A Zn atom (bonded to 4 O; 3.23 Å from the defect) at an O vacancy holding one H (charge +1; as H on metal; the missing O was bonded to 2 In and 1 Ga; nearest metals Ga at 1.8 Å, In at 2.3 Å, In at 2.4 Å, Ga at 3.3 Å and Zn at 3.4 Å) in low-density amorphous InGaZnO4 (4.75 g/cm³) was studied in HSE06 on r²SCAN geometries (remark: such values missed their lab check; a learned potential made the glass), where its ⁶⁷Zn C_Q equals 21.8 MHz.
A Zn atom (bonded to 4 O; 2.49 Å from the defect) at interstitial H (charge +1; as a hydroxyl; nearest metals Zn at 2.5 Å, Zn at 2.5 Å, Zn at 2.6 Å, Zn at 2.7 Å and Ga at 3.2 Å) in amorphous InGaZnO_x (In/Ga/Zn molar ratio 1/1/4) was studied in r²SCAN (remark: such values missed their lab check; a learned potential made the glass; the sign means little, as η is near 1), where its ⁶⁷Zn C_Q equals -16.1 MHz and its asymmetry parameter η of the electric field gradient tensor equals 0.95.
A Zn atom (bonded to 5 O; 3.91 Å from the defect) at an O vacancy holding one H (charge -1; as H on metal; the missing O was bonded to 1 In and 3 Zn; nearest metals In at 1.4 Å, Zn at 1.8 Å, Zn at 2.1 Å, Zn at 2.7 Å and Zn at 3.3 Å) in amorphous In-Zn-O with In:Zn = 1:3 was studied in r²SCAN (remark: such values missed their lab check; a learned potential made the glass; it may ionize in a larger cell; metals trap two of the electrons, and in HSE06 such forms are almost never as stable as charge +1), where its ⁶⁷Zn C_Q equals 19.8 MHz and its asymmetry parameter η of the electric field gradient tensor equals 0.47.